Calculated properties

Within HSE06, Sc on Hf's site next to interstitial H in HfO2 in Pca21 (charge -1, spin 1/2, about C1 symmetry, nucleus: O with 4 Hf at 2.11 to 2.27 Å, 2.7 Å from the atom with the most spin) (remark: this charge is never the stable one; the electron may be partly the host's own) is found to have an isotropic part of the ¹⁷O hyperfine tensor of -22.8 MHz, a ¹⁷O anisotropic hfi parameter (A∥ − a)/2 of -8.09 MHz, a spin density integrated over the atom's Voronoi cell of 0.074 electrons, an atomic s spin population ρs (PAW sphere) of 0.003 electrons and a p contribution to the site's PAW-sphere spin magnetisation of 0.033 electrons.